Calculated properties

crystal; space group; theory; bulk modulus [GPa]
VMo3; Cmcm; DFT-PBEsol; 260